First-principles data

When the InxGa1−xN (x = 0.25)/InxAl1−xN (x = 0.375) heterojunction, coherently strained to (0001)-oriented ZnO is calculated with HSE06 + spin-orbit coupling (remark: the electron barrier from the first layer into the second missed its lab check), the CBO (second layer − the first layer) is 0.251 eV.
When the InP1−xSbx (x = 0.3125)/CdSe heterojunction, coherently strained to (110)-oriented GaSb is calculated with HSE06 + spin-orbit coupling (remark: this method failed a lab check: barrier for electrons), the CBO (second layer − the first layer) is -0.116 eV.
When the InP/AlP1−xSbx (x = 0.5) heterojunction, coherently strained to (001)-oriented InP is calculated with HSE06 + spin-orbit coupling (remark: the electron barrier from the first layer into the second and hole barrier from the first layer into the second missed their lab checks), the CBO (second layer − the first layer) is 0.420 eV.
We ran HSE06 + spin-orbit coupling on the Si0.78125Ge0.09375Sn0.125/Si0.625Ge0.25Sn0.125 heterojunction, coherently strained to (001)-oriented Si0.25Ge0.75 and found that its CBO (second layer − the first layer) is 0.051 eV and its calculated band gap of the first layer is 0.900 eV.
When the In0.4375Al0.5Ga0.0625P/GaAs heterojunction, coherently strained to (001)-oriented GaAs is calculated with HSE06 + spin-orbit coupling, the CBO (second layer − the first layer) is -0.173 eV.
When the In0.25Al0.4375Ga0.3125N/InxAl1−xN (x = 0.3125) heterojunction, coherently strained to (10−10)-oriented ZnO is calculated with HSE06 + spin-orbit coupling (remark: the electron barrier from the first layer into the second missed its lab check), the CBO (second layer − the first layer) is 0.068 eV.
When the InxAl1−xN (x = 0.25)/AlxGa1−xN (x = 0.3125) heterojunction, coherently strained to (0001)-oriented GaN is calculated with HSE06 + spin-orbit coupling (remark: the electron barrier from the first layer into the second missed its lab check), the CBO (second layer − the first layer) is 0.319 eV.
When the InxAl1−xP (x = 0.5)/InxGa1−xP (x = 0.25) heterojunction, coherently strained to (110)-oriented GaAs is calculated with HSE06 + spin-orbit coupling, the CBO (second layer − the first layer) is -0.011 eV.
When Al0.1875Ga0.8125As0.5625Sb0.4375/In0.0625Ga0.9375P0.5Sb0.5 on GaAs(001) is calculated with HSE06 + spin-orbit coupling (remark: the electron barrier from the first layer into the second and hole barrier from the first layer into the second missed their lab checks), the CBO (second layer − the first layer) is -0.013 eV.
We ran HSE06 + spin-orbit coupling on the InAs/InP1−xSbx (x = 0.3125) heterojunction, coherently strained to (001)-oriented InAs and found that its CBO (second layer − the first layer) is 0.425 eV and its calculated band gap of the second layer is 0.602 eV.
We ran HSE06 + spin-orbit coupling on the InxAl1−xN (x = 0.375)/InxGa1−xN (x = 0.375) heterojunction, coherently strained to (0001)-oriented In0.375Ga0.625N (remark: the electron barrier from the first layer into the second missed its lab check) and found that its CBO (second layer − the first layer) is -0.507 eV.
We ran HSE06 + spin-orbit coupling on the Si/Si1−xSnx (x = 0.125) heterojunction, coherently strained to (001)-oriented Si (remark: the electron barrier from the first layer into the second missed its lab check) and found that its CBO (second layer − the first layer) is -0.058 eV and its VBO (first layer − the second layer) is -0.424 eV.
We ran HSE06 + spin-orbit coupling on the In0.1875Al0.8125P0.8125Sb0.1875/InxAl1−xP (x = 0.5) heterojunction, coherently strained to (001)-oriented GaP0.625Sb0.375 (remark: the electron barrier from the first layer into the second and hole barrier from the first layer into the second missed their lab checks) and found that its CBO (second layer − the first layer) is 0.186 eV.
We ran HSE06 + spin-orbit coupling on the GaP1−xSbx (x = 0.4375)/Ge heterojunction, coherently strained to (110)-oriented Ge (remark: this method failed a lab check: barrier for electrons) and found that its CBO (second layer − the first layer) is -0.286 eV.
We ran HSE06 + spin-orbit coupling on the Si1−xSnx (x = 0.09375)/Si1−xGex (x = 0.53125) heterojunction, coherently strained to (110)-oriented Si0.75Ge0.25 (remark: the electron barrier from the first layer into the second missed its lab check) and found that its CBO (second layer − the first layer) is 0.219 eV, its VBO (first layer − the second layer) is -0.210 eV and its calculated band gap of the first layer is 0.852 eV.
When the In0.875Al0.125P0.3125Sb0.6875/InxAl1−xSb (x = 0.375) heterojunction, coherently strained to (001)-oriented In0.4375Al0.5625Sb is calculated with HSE06 + spin-orbit coupling, the CBO (second layer − the first layer) is 0.740 eV and the calculated band gap of the first layer is 0.387 eV.